hexagonal Mg2Al [P-62m, No. 189] / r²SCAN / E_form: 0.01 eV per atom
orthorhombic Sb2Se3 [Pnma] / r2SCAN+rVV10 / elastic constant C44: 5.9 GPa / elastic constant C55: 13.0 GPa / elastic constant C66: 9.9 GPa
trigonal TlCrPuO6 [P-31c, No. 163] / r2SCAN+U / shortest Cr–O bond length: 1.97 Å / shortest Pu–O bond length: 2.08 Å / shortest Tl–O bond length: 2.28 Å
monoclinic Mg3ZnBi [P21/m, No. 11] / r²SCAN / compression modulus: 42 GPa
monoclinic EuNpO4 [C2/c, No. 15] / r²SCAN / m(Eu): 6.05 μB / m(Np): 1.66 μB
MoF5 [C2/c] / r2SCAN+U+rVV10 / shortest Mo–F bond length: 1.84 Å
tetragonal SrIr4P3 [P4/mmm, No. 123] / r²SCAN / electronic density of states at the Fermi level N(E_F): 0.32 per eV per atom
orthorhombic Cs2AgCl2F2 [Cmce, No. 64] / HSE06 / largest sphere-integrated Ag moment magnitude: 0.51 μB / largest sphere-integrated Cl moment magnitude: 0.11 μB / largest sphere-integrated F moment magnitude: 0.11 μB